First-principles data

DFT (r2SCAN) predicts that the Cu(i)–Sc(Hf) center in monoclinic HfO2 (in the q = 0 charge state) (remark: such values missed their lab check, which had only other elements) has a defect-induced change in the 4f binding energy of one hafnium atom 3.0 Å from the center of the defect (initial-state model, relative to the perfect crystal) of 0.03 eV, an initial-state contribution to the Hf 4f XPS binding-energy shift from the pristine crystal, averaged over 2 atoms 3.4 Å from the defect centre of 0.06 eV, a defect-induced change in the 4f binding energy of one hafnium atom 3.7 Å from the center of the defect (initial-state model, relative to the perfect crystal) of 0.08 eV and a defect-induced change in the 4f binding energy of one hafnium atom 3.9 Å from the center of the defect (initial-state model, relative to the perfect crystal) of -0.09 eV.